Formula, Symmetry, System, Functional, Remark, Result
titanium cluster (n = 6) on a bare monoclinic-phase HfO2(-111) substrate, -, "minimum-energy configuration found, non-reacted with the surface", r2SCAN+rVV10, this method missed its lab check; rests on an intact structure that is metastable against reacting with the surface, "energy per atom to break the cluster up completely into isolated adatoms on the surface 1.03 eV; energy to remove one atom from the cluster as an isolated adatom 1.80 eV; formation energy per atom with respect to bulk metal 1.06 eV; cluster binding energy per atom with respect to atoms in vacuum (> 0 if bound) 3.82 eV; E_frag (4 + 2 atoms, fragments adsorbed) 2.01 eV; E_frag (3 + 3 atoms, fragments adsorbed) 1.76 eV"
InP, F-43m, "In vacancy at the P core of the perfect 60° dislocation, Burgers vector 1/2⟨110⟩, line along ⟨110⟩, glide plane (111), core structure: glide set, with a 5/7 ring and a single period, one defect per 16.7 Å of line", HSE06 on r2SCAN geometries, not checked against measurements; a neighbour fills the vacancy at the core or in the bulk, "lowest-formation-energy charge state in the dislocation core, EF − EV = 63% of Eg 1 e; lowest-formation-energy charge state in the bulk crystal, EF − EV = 63% of Eg 1 e; ε(+3/+1) − E_VBM in the bulk 0.39 eV; ε(+1/-3) − E_VBM in the bulk 1.08 eV"
hydrogen interstitial (H_i) in amorphous In-Sb oxide with In:Sb = 5:1, -, "9 electron-trapping sites sampled, Fermi level at the CBM", HSE06 (relaxed in HSE06), a learned potential made the glass; not checked against measurements, fraction of sites with stable charge state +1 100 %
interstitial-type O defect near the boundary of non-crystalline HfO2 on non-crystalline Al2O3, -, "1.8 Å deep in the a-HfO2 layer measured from interface 1, with bonds to 2 Al and 1 O when charged +2, and to 4 Al when charged -2", HSE06, one site in one model; a metastable level; not converged with the cell's size; its depth differs with its charge; this method missed its lab check; includes rebonding, "vertical trap level ET − EV(a-HfO2) for charge -1 → -2 3.27 eV; structural relaxation energy after vertical charging, q = -1 to q = -2 2.01 eV; mass-weighted atomic displacement on charge capture or emission, ΔQ (-1/-2) 24.4 amu^½ Å"
wurtzite ZnO, -, "Na in an interstitial position (Na(i)), defect charge +1, conc. 1E20 cm-3, temp. 300 K, relaxation-time approx., w/o free-carrier scattering", r2SCAN + T-matrix and Boltzmann transport, this method missed its lab check on dopants that give free carriers; the defect's scattering is probably a little low, phonon frequency f_50 at 50% of the accumulated κph 1.8 THz; Λph at 50% cumulative κph 140 nm
α-Al2O3, -, "defect pair of Ca at the Al position and Hf at the Al position (CaAl–HfAl), charge +1, spin 1/2, about C1 symmetry, nucleus: O with 4 Al at 1.87 to 2.18 Å and 1 O at 2.12 Å, with the most spin", r2SCAN on HSE06 geometries, in a test radical the isotropic part was over 25% off the all-electron value, ¹⁷O Fermi contact term -78.6 MHz; electron–nuclear dipolar coupling constant T for ¹⁷O (A∥ = A_iso + 2T) -73.2 MHz
amorphous indium-gallium oxide (1:2 In:Ga), -, "O atom (of a hydroxyl; neighbours Ga at 1.90 Å (which has 4 O), Ga at 1.94 Å (4 O); H at 0.979 Å; 0.98 Å from the defect) at interstitial H (charge +1; as a hydroxyl; nearest metals Ga at 2.4 Å, Ga at 2.4 Å, Ga at 3.0 Å, Ga at 3.1 Å and In at 3.4 Å)", LAK ΔSCF on r2SCAN geometries, "a learned potential made the glass; without the cell's charged background, about 0.2 eV higher per unit of positive charge", ΔBE(O 1s) relative to the O mean in the defect-free film 2.51 eV
polar Pca2_1 Hf0.5Zr0.5O2(001) slab between the (110) faces of two tungsten electrodes shorted together, -, "film: ordered alloy of 8 cation planes, electrodes: bcc W strained to the film, interfaces: abrupt, single domain, P reference: cubic fluorite, added O at top interface: 1/6 per outermost cation, P direction: away from top interface", LDA on r2SCAN+rVV10 geometries, not checked against measurements, out-of-plane electric field Ez inside the film (negative if antiparallel to P) 2.4 MV/cm